Simulation summary

HSE06 predicts that CaZrH6 (space group Fm-3m) has a calculated Eg of 3.39 eV.

rVV10+U gives cubic perovskite CaFeO3 a volume per atom of 11.2 A^3/atom.